Al3Co3NbTi (No. 166) was studied in MACE-MPA-0 (machine-learned potential), where its C44 equals 51.31 GPa, its Poisson's ratio (Hill) equals 0.305, its longitudinal wave speed cL in a polycrystal equals 6.067 km s⁻¹, its polycrystalline transverse sound velocity equals 3.215 km s⁻¹ and its θD from the mean sound velocity equals 448.0 K. OPtTe (No. 156) was studied in DFT-PBE, where its C44 equals 10.06 GPa, its Poisson's ratio (Hill) equals 0.402, its longitudinal wave speed cL in a polycrystal equals 3.263 km s⁻¹, its polycrystalline transverse sound velocity equals 1.321 km s⁻¹ and its θD from the mean sound velocity equals 172.1 K. Ba3O9SnZr2 (No. 164) was studied in rigid-ion Morse (force field), where its C44 equals 107.8 GPa, its Poisson's ratio (Hill) equals 0.257, its longitudinal wave speed cL in a polycrystal equals 6.791 km s⁻¹, its polycrystalline transverse sound velocity equals 3.884 km s⁻¹ and its θD from the mean sound velocity equals 526.6 K. Cd4S3Se3Zn2 (No. 156) was studied in Stillinger-Weber (force field), where its C44 equals 31.66 GPa, its Poisson's ratio (Hill) equals 0.264, its longitudinal wave speed cL in a polycrystal equals 4.636 km s⁻¹, its polycrystalline transverse sound velocity equals 2.624 km s⁻¹ and its θD from the mean sound velocity equals 299.2 K.